Calculated properties

monticellite (calcium magnesium orthosilicate), site: Mg by an estimate of Eu²⁺'s light (r2SCAN+U ΔSCF and a learned potential's force constants, scaled to measurement) -> predicted 5d → 4f emission energy Eem of Eu²⁺ 1.64 eV